Simulation summary

| Compound | Space group | Theory | Result | observed |
|---|---|---|---|---|
| Pa₂S₅V | C2/c, no. 15 | r2SCAN meta-GGA | volumetric mass density 6.74 g/cm³; cohesive energy 5.81 eV atom⁻¹ | - |
| brownmillerite Ca₂Co₂O₅ | Ima2, no. 46 | r²SCAN+U | volumetric mass density 4.32 g/cm³; density of states at the Fermi level 0.09 per eV per atom | - |
| FePd2Te2 | P21/m | r2SCAN meta-GGA | volumetric mass density 8.38 g/cm³; E_hull (compound itself excluded from the hull) 42 meV/atom; cohesive energy 3.74 eV atom⁻¹; density of states at the Fermi level 0.45 per eV per atom | - |
| EuPd₂Sn₂ | P4/nmm, no. 129 | r2SCAN meta-GGA | volumetric mass density 8.82 g/cm³; E_hull (compound itself excluded from the hull) -46 meV/atom; cohesive energy 4.14 eV atom⁻¹; density of states at the Fermi level 0.63 per eV per atom | - |
| Dy₂SiTe | I4₁/amd, no. 141 | r2SCAN meta-GGA | volumetric mass density 7.33 g/cm³; density of states at the Fermi level 0.126 per eV per atom | - |
| AlNaO₂ | P3₁21, no. 152 | r2SCAN meta-GGA | volumetric mass density 2.81 g/cm³; E_hull (compound itself excluded from the hull) 60 meV/atom; cohesive energy 5.34 eV atom⁻¹ | AlNaO2 (β, Pna21): density 2.693 g/cm³ |
| Al₅Ni₇Ti₃ | R3m, no. 160 | DFT (PBE) | volumetric mass density 5.73 g/cm³; E_hull (compound itself excluded from the hull) 38 meV/atom; cohesive energy 5.00 eV atom⁻¹; density of states at the Fermi level 0.81 per eV per atom | - |
| Li₃O₁₂Sc₃Te₂ | R3, no. 146 | r²SCAN+rVV10 | volumetric mass density 4.62 g/cm³; E_hull (compound itself excluded from the hull) 35 meV/atom; cohesive energy 5.34 eV atom⁻¹ | - |
| NaAlF4 | Cmcm | r2SCAN meta-GGA | volumetric mass density 2.95 g/cm³; E_hull (compound itself excluded from the hull) 2 meV/atom; cohesive energy 4.98 eV atom⁻¹ | - |
| F₂Ti | Fm3̄m, no. 225 | r2SCAN meta-GGA | volumetric mass density 4.21 g/cm³; cohesive energy 5.36 eV atom⁻¹ | F2Ti (phase not stated): density 3.79 g/cm³ (powder, 298 K) |
| As₂Ge₃Sn₄Te₇ | Cm, no. 8 | r²SCAN+rVV10 | volumetric mass density 6.21 g/cm³; cohesive energy 3.21 eV atom⁻¹; density of states at the Fermi level 0.05 per eV per atom | - |
| Cl₄LiMn | Fdd2, no. 43 | r²SCAN+U | volumetric mass density 2.60 g/cm³ | - |
| ScPt2Zn | Fm-3m | DFT (PBE) | volumetric mass density 12.79 g/cm³; cohesive energy 4.99 eV atom⁻¹; density of states at the Fermi level 0.50 per eV per atom | - |
| Cl₁₄Co₃Tl₈ | C2/m, no. 12 | r²SCAN+U+rVV10 | volumetric mass density 5.73 g/cm³; E_hull (compound itself excluded from the hull) 36 meV/atom | - |
| Ba₂GeSe₄ | P2₁/m, no. 11 | DFT (PBE) | volumetric mass density 4.89 g/cm³; cohesive energy 3.94 eV atom⁻¹ | - |
| AgCrFeS₃ | Cm, no. 8 | r²SCAN+rVV10 | volumetric mass density 4.74 g/cm³; E_hull (compound itself excluded from the hull) 63 meV/atom; cohesive energy 4.14 eV atom⁻¹ | - |
| BCaNPd | P4/nmm, no. 129 | r2SCAN meta-GGA | volumetric mass density 5.28 g/cm³; E_hull (compound itself excluded from the hull) 6 meV/atom; cohesive energy 5.33 eV atom⁻¹; density of states at the Fermi level 0.09 per eV per atom | - |
| PSeU | P4/nmm, no. 129 | DFT (PBE) | volumetric mass density 9.20 g/cm³; E_hull (compound itself excluded from the hull) 29 meV/atom; cohesive energy 5.12 eV atom⁻¹; density of states at the Fermi level 2.05 per eV per atom | - |
| GaLuO₂ | P6₃/mmc, no. 194 | r2SCAN meta-GGA | volumetric mass density 7.78 g/cm³; E_hull (compound itself excluded from the hull) 470 meV/atom; cohesive energy 5.60 eV atom⁻¹ | - |
| CsLiTl2Cl6 | F-43m | rev-vdW-DF2 | volumetric mass density 4.65 g/cm³; E_hull (compound itself excluded from the hull) 14 meV/atom | - |
| AuCuF₇ | Imma, no. 74 | DFT (PBE) | volumetric mass density 4.44 g/cm³; E_hull (compound itself excluded from the hull) -29 meV/atom; cohesive energy 2.75 eV atom⁻¹ | - |
| CsCoI3 | Pm-3m | r²SCAN+U | volumetric mass density 5.07 g/cm³; E_hull (compound itself excluded from the hull) 100 meV/atom | - |
| PbVO3 | P4/nmm | r2SCAN meta-GGA | volumetric mass density 6.67 g/cm³; cohesive energy 5.14 eV atom⁻¹ | - |
| CeFeSi₂ | Cmcm, no. 63 | DFT (PBE) | volumetric mass density 6.19 g/cm³; E_hull (compound itself excluded from the hull) 14 meV/atom; cohesive energy 5.29 eV atom⁻¹; density of states at the Fermi level 1.02 per eV per atom | - |